First-principles data

Task: estimate the RPBE on r2SCAN geometries result for the recoil ejection of Si from the surface of bare (100) face of Si with tilted dimers in p(2×2) periodicity (kick along the outward normal to the Si atom, which has 3 Si-Si bonds to the surface and is outermost, 1.18 nm² cell at 0 K) (remark: the same calculation in r2SCAN missed its lab check on differences between elements' cohesive energies).
Answer: single-point removal energy of neutral Si with no geometry optimization 5.76 eV